DFT-r2SCAN gives the InMg3N(211) surface [Pm-3m] a surface energy σ of 1.1 J m-2.
r2SCAN+rVV10 gives the Ge3Te2Se(10-10) surface [P-3m1] a surface energy σ of 0.4 J m-2.